compound; case; method; theoretical E_gap [eV]; expt.
delta-AuSn; uniaxial strain ∥ [11-20]: -0.5%; HSE06; 0.00; unstrained AuSn (B8_1, P63/mmc): band gap 0 eV (a metal, no gap)